First-principles data

1. Bi2GeS4 (R-3m, #166), S 2p level, reference: 2H-TaS2, in space group 194: r²SCAN binding energy with respect to the top of the valence band 160.72 eV, XPS chemical shift -0.09 eV, initial-state contribution to the binding energy shift 0.06 eV, final-state screening contribution to the chemical shift -0.14 eV
2. TaO(PO4) (Pnma), Ta 4f core level, reference: tantalum, in space group 229: r²SCAN binding energy with respect to the top of the valence band 24.32 eV, XPS chemical shift 2.72 eV, initial-state contribution to the binding energy shift 0.61 eV, final-state screening contribution to the chemical shift 2.11 eV
3. wurtzite-derived Mg2SbN3, Sb 3d5/2 level: HSE binding energy with respect to the top of the valence band 525.27 eV
4. Mg5ZnO6 (C2/m), Zn 2p core level, reference: zinc, in space group 194: r²SCAN binding energy with respect to the top of the valence band 1019.90 eV, XPS chemical shift -1.90 eV, initial-state contribution to the binding energy shift -4.34 eV, final-state screening contribution to the chemical shift 2.44 eV
5. potassium osmium oxide K4OsO6 (R-3c, #167), O 1s level, reference: IrO2, in space group 136: r²SCAN binding energy with respect to the top of the valence band 527.63 eV, XPS chemical shift -2.37 eV, initial-state contribution to the binding energy shift -3.33 eV, final-state screening contribution to the chemical shift 0.96 eV
6. stibnite-type Bi2S3, S 2p3/2 level: HSE binding energy with respect to the top of the valence band 159.65 eV
7. columbite CaNb2O6, Ca 2p3/2 level: HSE binding energy with respect to the top of the valence band 342.24 eV
8. Sr6Se5S (C2/m, #12), S 2p3/2 level: HSE binding energy with respect to the top of the valence band 159.50 eV